Calculated properties

1. AgC2N3 [No. 62], -3% biaxial strain in the (001) plane: DFT-r2SCAN energy relative to the unstrained cell 2.812 meV/atom, mean in-plane stress, positive in tension -0.882 GPa
2. Ag3Rh2 [No. 166], at 4 GPa: BEEF-vdW density of states within about 0.2 eV of the Fermi level 1.016 states/eV per atom
3. Ni9Co2Fe [No. 123], at 4 GPa: DFT-r2SCAN density of states within about 0.4 eV of the Fermi level 0.947 states/eV per atom, spin polarisation near the Fermi level -71.04 %, elastic constant C11 248.2 GPa, elastic constant C12 256.9 GPa, elastic constant C13 183.8 GPa, elastic constant C33 328.1 GPa
4. HgCd2MgS4 [No. 121]: MN15 computed smallest direct gap 3.452 eV, median energy of the optical transitions 8.298 eV
5. CrNa3H6 [No. 12], -0.5% biaxial strain in the (001) plane: DFT-HSE06 computed band gap 4.49 eV
6. Pd3S [No. 63], +2% biaxial strain in the (010) plane, other dimensions held: DFT-PBEsol density of states within about 0.2 eV of the Fermi level 0.416 states/eV per atom, energy relative to the unstrained cell 11.10 meV/atom, mean in-plane stress, positive in tension 5.521 GPa
7. InRhZrMg [No. 216]: DFT-r2SCAN bulk modulus 124 GPa
8. Ni4BSi [No. 123]: WC density of states within about 0.2 eV of the Fermi level 0.326 states/eV per atom
9. InMgRbTe2 [No. 67]: MS2 density of states within about 0.2 eV of the Fermi level 0.152 states/eV per atom
10. tetragonal perovskite MnKF3 [No. 140], -1.5% uniaxial strain along [001]: PBEsol+DMFT (remark: not the ground state) computed band gap 5.97 eV
11. Mn2Ta5 [No. 12]: DFT-r2SCAN mean distance from the Mn site to its 8 nearest neighbours 2.679 Å
12. chalcopyrite CdGeAs2, at 0.5 GPa: DFT-r2SCAN lattice constant a 5.970 Å, lattice constant c 11.27 Å, density 5.537 g/cm³, mean distance to the nearest neighbour 2.491 Å, shortest distance from Ge to its first shell of neighbours 2.441 Å, longest distance from Ge to its first shell of neighbours 2.441 Å [experimental value: CdGeAs2 (chalcopyrite, I-42d) at ambient pressure: density 5.6 g/cm³ (298 K, crystalline); CdGeAs2 (tetragonal, I-42d) at ambient pressure: a = 5.943, c = 11.217 Å]
13. CO2 phase I: r2SCAN+D3(BJ) formation energy -1.41 eV per atom
14. AlCu4Co2 [No. 12], -3% biaxial strain in the (001) plane: EAM (force field) (remark: doubtful: it relaxed to a cell whose proportions differ from the given one's by over 8%) energy relative to the unstrained cell 13.34 meV/atom, mean in-plane stress, positive in tension -6.090 GPa
15. AuCd2AlTe4 [I-42m]: WC computed band gap 0.36 eV
16. AlSc5 [No. 189]: revTPSS density of states within about 0.2 eV of the Fermi level 1.675 states/eV per atom
17. Ir2Pt7 [P-31m]: rMS-RPBEl volume 14.7 Å³ per atom
18. NbBiO4 [No. 36], +1.5% biaxial strain in the (001) plane, other dimensions held: DFT-r2SCAN (remark: doubtful) mean electron effective mass 1.04 electron masses
19. MnRb2I4 [No. 139]: rSCAN (remark: not the ground state) largest spin moment on one atom 4.580 μB
20. ScCuSeTe [No. 160], on the lattice of CuGaSeTe: DFT-PBEsol density of states within about 0.2 eV of the Fermi level 0.381 states/eV per atom
21. VTi2ZrC4 [No. 12]: DFT (LDA) formation energy -0.81 eV per atom
22. MoP [No. 187], +1% biaxial strain in the (11-20) plane: DFT (LDA) density of states within about 0.2 eV of the Fermi level 0.412 states/eV per atom, mean Fermi velocity 5.965 10⁵ m/s
23. ZnAg2SiO4 [No. 7], -1.6% biaxial strain in the (001) plane: DFT-r2SCAN energy relative to the unstrained cell 2.397 meV/atom, mean in-plane stress, positive in tension -1.681 GPa
24. Hg3Mg3S4Se2 [No. 156]: DFT-PBEsol formation energy -0.74 eV per atom
25. Au2ClF3 [C2], C2 order with 50% unlike pairs: mBEEF computed band gap 0.00 eV
26. Zn8NbMn3 [No. 156]: DFT-PBEsol density of states within about 0.4 eV of the Fermi level 0.541 states/eV per atom, spin polarisation near the Fermi level -45.70 %, largest spin moment on one atom 3.397 μB
27. Al2InAs3 [No. 8], Imm2 order: DFT-PBEsol onset of strong absorption (10 per μm) 2.210 eV, reflectance at 589 nm 37.94 %, refractive index at 589 nm 4.181, extinction coefficient at 589 nm 0.326, refractive index at 193 nm 1.030, extinction coefficient at 193 nm 2.490
28. CsCuF6 [R-3], +1.5% biaxial strain in the (10-10) plane: DFT-HSE06 volume 18.3 Å³ per atom
29. GaFe [Pm-3m]: PET-OMat-S (machine-learned potential) elastic Debye temperature 372.7 K
30. Bi5Sb3O14 [P-1]: DFT-PBEsol lattice constant a 6.655 Å, lattice constant b 7.058 Å, lattice constant c 7.646 Å, density 8.151 g/cm³, mean distance to the nearest neighbour 2.067 Å
31. NiPt2Ta [No. 59]: r2SCAN-L formation energy -0.63 eV per atom
32. PtZnY2O6 [No. 12]: DFT-r2SCAN (remark: doubtful) mean electron effective mass 1.66 electron masses